A (001) slab of altaite (lead telluride) (19.3 Å thick film) was studied in PBE, where its ionization energy equals 4.79 eV. As measured, PbTe (Fm-3m) has an ionisation energy of 4.9 eV (photoemission threshold).
Within HSE06@PBE, a 2D form of ordered InSe$_{0.5}$S$_{0.5}$ in P6$_3$mc, hexagonal (2-layer stack) (remark: doubtful) is found to have an ionization energy of 6.48 eV.
A 2D form of ordered InTe$_{0.5}$S$_{0.5}$ was studied in PBE (remark: doubtful), where its ionization energy equals 5.57 eV.
Within LDA, a 2D form of ScFeCl$_6$ in R3, rhombohedral (1L) is found to have an ionization energy of 7.43 eV.
A sheet of Sb4S3Te3 was studied in PBEsol (remark: doubtful), where its ionization energy equals 5.79 eV.
Within PBEsol, the (010) surface of Cd3ZnTe4 in Cm (9.0 Å film) is found to have an ionization energy of 5.39 eV.
Within PBEsol, the cubic aluminum antimonide(110) surface (6.6 Å thick film) is found to have an ionization energy of 4.97 eV. Measurements on the (110) surface of AlSb (F-43m) find an ionisation energy of 5.15 eV (single crystal, (110) face, photoelectric threshold).
Within PBE, the (11-20) surface of MgZnO2 in P3m1 (8.2 Å film) is found to have an ionization energy of 5.75 eV.